DFT results

LuTeI (Pmmn), (001) surface by r2SCAN+rVV10 -> VBM depth below vacuum 5.7 eV
cesium metaarsenite (100) surface (Pbcm) by r2SCAN+rVV10 -> VBM depth below vacuum 5.8 eV
Ba2CuO2Br (Pmmn), (001) surface by r2SCAN+rVV10 -> VBM depth below vacuum 3.9 eV
MgH2F4 (R-3), (02-21) surface by r2SCAN+rVV10 -> VBM depth below vacuum 10.0 eV
AcAlN2 (100) surface (P21/c) by r2SCAN+rVV10 -> VBM depth below vacuum 2.3 eV
NaBaP (10-10) surface (P-62m) by r2SCAN+rVV10 -> VBM depth below vacuum 2.5 eV
nickel disulfide (0001) surface (P-3m1), no spin by DFT (r2SCAN) -> VBM depth below vacuum 5.9 eV
NbO(PO4) (P4/n), (001) surface by r2SCAN+rVV10 -> VBM depth below vacuum 9.2 eV
BaBe2N2 (I4/mcm), (001) surface by r2SCAN+rVV10 -> VBM depth below vacuum 1.3 eV
Mg3Al2O6 (10-1) surface (C2/m) by DFT (r2SCAN) -> VBM depth below vacuum 5.6 eV
Ba2CuO2I (001) surface (Pmmn) by r2SCAN+rVV10 -> VBM depth below vacuum 4.3 eV
scandium niobate (21-1) surface (P21/c) by DFT (r2SCAN) -> VBM depth below vacuum 7.0 eV